Simulation summary

1. In2Ni2Mg (P21/m, monoclinic): DFT-r2SCAN real part ε1 of the complex permittivity for 633 nm light 3.7, imaginary part of the dielectric function at 633 nm 12